Simulation summary

[LDA] alpha-Sn in Fd-3m: density of electronic states g(E) within roughly 0.4 eV on either side of the Fermi level = 0.052 states/eV per atom, modulus of rigidity (Hill average) = 27.54 GPa, Young's modulus (Voigt–Reuss–Hill average) = 68.80 GPa, C11 = 72.18 GPa, C12 = 32.41 GPa, C44 = 34.26 GPa [experiment: C11 = 69 GPa (gray tin, 300 K), C12 = 29 GPa (diamond), C44 = 36.2 GPa (gray tin, 300 K); Sn (I41/amd): Young's modulus = 54.3 GPa (polycrystal, 291 K, cast, static or longitudinal vibrations); Sn (tetragonal, I41/amd): shear modulus = 20.4 GPa (polycrystal)]
[r²SCAN+SOC] Cu3 Mg1 S2 Se2 in P3m1, Bi substitutional on Mg (BiMg), 1 in 4: density of electronic states g(E) within roughly 0.4 eV on either side of the Fermi level = 0.579 states/eV per atom